{"formula": "Pd2IBr3", "sg": "Cc", "xc": "HSE06+D3", "E_form [eV atom⁻¹]": -0.38}
{"formula": "Mn2O6TiV", "sg": "Pc, No. 7", "xc": "r2SCAN", "remark": "the magnetic order is undecided", "max. atomic moment [Bohr magnetons]": 4.06, "magnetization [T]": 0.12, "ferromagnetic stabilization energy relative to the lowest competing magnetic order [meV per magnetic atom]": -14.2}
{"formula": "Na2Se3Sn", "sg": "C2/m, No. 12", "xc": "r2SCAN", "E_form [eV atom⁻¹]": -0.94}
{"formula": "sodium metaborate (NaBO2)", "sg": "Pna2_1, No. 33", "xc": "r2SCAN", "magnetic moment per atom [μB per atom]": 0.00}